First-principles data

## Ni2PtCo3Fe4 (#99), (110) surface plane, film 6.0 angstroms in thickness
EAM (force field) results
surface formation energy: 1.91 J m-2